DFT results

Task: estimate the DFT (PBEsol) result for Pt₃Ga₂(011̄8) (R3̄).
Answer: surface energy 1.42 J/m²

Q: What does DFT (r2SCAN) give for HfO(213̄0) (P6̄2m)?
A: The surface energy is 2.11 J/m².